{"compound": "(110)-oriented B2 OsAl surface", "system": "6.4 Å slab", "method": "hybrid DFT (HSE06)", "N(E) within ~0.2 eV of EF [states/eV per atom]": 0.636}
{"compound": "PtTe5", "space_group": "Cmmm", "method": "optB86b-vdW", "N(E) within ~0.2 eV of EF [states/eV per atom]": 0.275}
{"compound": "(110)-oriented tetragonal Y4HfN5 surface", "space_group": "I4/m", "system": "10.7 Å slab", "method": "DFT (PBEsol)", "N(E) within ~0.2 eV of EF [states/eV per atom]": 0.188}
{"compound": "(110)-oriented orthorhombic Zr3ZnO surface", "space_group": "Cmcm", "system": "6.5 Å slab", "method": "hybrid DFT (HSE06)", "N(E) within ~0.2 eV of EF [states/eV per atom]": 0.799}
{"compound": "CrRh3", "system": "film with its surfaces parallel to the (100) planes, ca. 8 Å thick, outermost chromium exchanged for gallium", "method": "DFT (r2SCAN)", "N(E) within ~0.2 eV of EF [states/eV per atom]": 1.041, "spin polarisation of the electronic states near the Fermi level [%]": 31.89, "highest spin magnetic moment among all atomic sites [Bohr magnetons]": 2.519}
{"compound": "rhombohedral LaPdAuIn", "space_group": "R3m", "method": "optB86b-vdW", "N(E) within ~0.2 eV of EF [states/eV per atom]": 0.651, "mean Fermi speed [10⁵ m/s]": 5.014}
{"compound": "tetragonal ordered Mg2In2.5Ga0.5", "space_group": "P4/mmm", "method": "DFT (PBEsol)", "N(E) within ~0.2 eV of EF [states/eV per atom]": 0.384}
{"compound": "cubic RuPtP", "space_group": "F-43m", "method": "DFT (LDA)", "N(E) within ~0.2 eV of EF [states/eV per atom]": 0.345, "mean Fermi speed [10⁵ m/s]": 8.441}
{"compound": "tetragonal TaNiAl2", "space_group": "P4/mmm", "method": "r2SCAN+rVV10", "N(E) within ~0.2 eV of EF [states/eV per atom]": 0.432, "mean Fermi speed [10⁵ m/s]": 4.541}
{"compound": "TiVAl2", "system": "film with its surfaces parallel to the (100) planes, ~8 Å thick ({110} of the parent tetragonal lattice), outermost Al replaced by Tl", "method": "DFT (r2SCAN)", "remark": "doubtful", "N(E) within ~0.2 eV of EF [states/eV per atom]": 0.740, "spin polarisation of the electronic states near the Fermi level [%]": -17.05, "highest spin magnetic moment among all atomic sites [Bohr magnetons]": 1.889}
{"compound": "(100)-oriented tetragonal Au5Ag2Cu surface", "space_group": "I4/mmm", "system": "6.0 Å slab", "method": "DFT (PBEsol)", "N(E) within ~0.2 eV of EF [states/eV per atom]": 0.318}
{"compound": "(001)-oriented monoclinic Sc3Hf2N4 surface", "space_group": "C2/m", "system": "20.2 Å slab", "method": "hybrid DFT (HSE06)", "N(E) within ~0.2 eV of EF [states/eV per atom]": 0.314}